Computed values

At the r2SCAN level, Be2Cd2S3Se (space group R3m) (uniaxial strain ε = -1.5% along [1-100]) shows a strain energy per atom of 1.017 meV per atom and a uniaxial stress (+ tensile, − compressive) of -1.071 GPa.
According to HSE06, V8Pd (space group I4/mmm) has a DOS near EF (about ±0.2 eV) of 0.724 states/eV per atom.
At the PBEsol level, AgSrPO4 (space group I-4) shows a minimum optical phonon frequency ω_min at the Γ point (imaginary modes negative) of 46.30 1/cm, an ε∞ (isotropic average) of 2.825, a zero-frequency electronic refractive index (directional average) of 1.681 and a linear birefringence (e-ray index minus o-ray index) of -0.023.
According to PBEsol, Ni7Mn (space group Fm-3m) ((001) in-plane biaxial strain of -1.5%) has a DOS near EF (about ±0.2 eV) of 1.254 states/eV per atom, an electron spin polarization in an energy window around EF of -53.00 %, a maximum local spin moment of 3.116 μB, a strain energy per atom of 4.593 meV per atom and an average of the two in-plane principal stresses (tension taken as positive) of -4.675 GPa.
At the r2SCAN level, Pt3MgO6 (space group Cmmm) shows a θD from elastic constants of 404.2 K.
At the HISS level, CaBa2Na3P2As (space group Amm2) (constrained to the Na3Ba2CaP2Sb lattice) shows a computed Eg^dir of 2.107 eV.
According to LDA, Mg5S4Te (space group I-4m2) has a minimum optical phonon frequency ω_min at the Γ point (imaginary modes negative) of 48.04 1/cm, an ε∞ (isotropic average) of 4.590, a zero-frequency electronic refractive index (directional average) of 2.143 and a linear birefringence (e-ray index minus o-ray index) of -0.003.
According to HISS, CdZn4STe4 (space group I-4) (on the lattice of MgZn4STe4) has a computed band-gap energy of 2.51 eV.
At the r2SCAN level, BiZnCaBaAs (space group Cmc21) (remark: doubtful: the cell and its end members may not have kept one structure) shows a formation energy referenced to the Cmc21 phases of BaCaZnBi2 and BaCaZnAs2 of 26.6 meV per atom.
According to SCAN+rVV10, Ca2GeTe2F2 (space group P-4m2) has a cell volume per atom of 23.2 Å3/atom.
At the HSE06 level, Fe4Y4BC3 (space group I4mm) shows a cell volume per atom of 15.3 Å3/atom.
At the PBEsol level, Cu4BP (space group P4/mmm) shows a B0 of 159 GPa.